We ran GGA-PBEsol on Fe4 Li4 S4 Se3 Te1 (space group P3m1) (remark: doubtful: it includes the strain energy of another functional's geometry) and found that its formation energy referenced to the P3m1 phases of LiFeSSe and LiFeSTe is -3.052 meV per atom.